Calculated properties

compound, case, theory, remark, specific resistance added to the clean boundary's [fΩ m²], specific resistance [fΩ m²], mean electron reflection probability [%], Landauer conductance per area [×10¹⁵ S/m²]
Co at the Σ3 (112)[1-10] symmetric tilt grain boundary in fcc Ir, "substituting for Ir, 1.38 solute atoms per nm²", r2SCAN + Landauer transport, this method missed its lab check on pure metals' clean boundaries; what a magnetic solute adds depends strongly on the functional; may not be converged, 0.057, 0.632, 55.7, 0.8827
Mg at the Σ19 (331)[1-10] symmetric tilt grain boundary in fcc Al, "substituting for Al, 2.88 solute atoms per nm²", PBEsol + Landauer transport, the same calculation in r2SCAN missed its lab check on pure metals' clean boundaries; may not be converged, 0.062, 0.401, 36.9, 0.9206
hcp-Ru Σ7 (0001) twist GB with Al at the boundary, "substituting for Ru, 0.75 solute atoms per nm²", LAK + Landauer transport, the same calculation in r2SCAN missed its lab check on pure metals' clean boundaries; may not be converged, 0.047, 0.680, 53.5, 0.7872
Al at the Σ5 (310)[001] symmetric tilt grain boundary in bcc W, "substituting for W, 3.15 solute atoms per nm²", PBEsol + Landauer transport, the same calculation in r2SCAN missed its lab check on pure metals' clean boundaries; may not be converged, 0.33, 1.36, 56.5, 0.4145
Ru-decorated Σ27 (115)[1-10] STGB in face-centered cubic Cu, "substituting for Cu, 3.01 solute atoms per nm²", r2SCAN + Landauer transport, this method missed its lab check on pure metals' clean boundaries; may depend on the cell's size; may not be converged, 0.193, 0.315, 26.2, 0.8331
Cu-for-Al substitution at the Σ7 [-111] (321) symmetrical tilt GB of NiAl (CsCl prototype), 3.26 solute atoms per nm², LAK + Landauer transport, the same calculation in r2SCAN missed its lab check on pure metals' clean boundaries; may not be converged, 0.095, 0.885, 48.0, 0.5422
Ni_Ru at the Σ5(210)[001] STGB in RuAl (CsCl structure), 0.84 solute atoms per nm², r2SCAN + Landauer transport, this method missed its lab check on pure metals' clean boundaries; the solute hardly binds there; the solute's site lies off the boundary plane; may not be converged, 0.13, 1.93, 72.1, 0.3729
Mo at the Σ9 (221)[1-10] symmetric tilt grain boundary in fcc Rh, "substituting for Rh, 2.31 solute atoms per nm²", LAK + Landauer transport, the same calculation in r2SCAN missed its lab check on pure metals' clean boundaries; may not be converged, 0.1, 0.497, 53.1, 1.068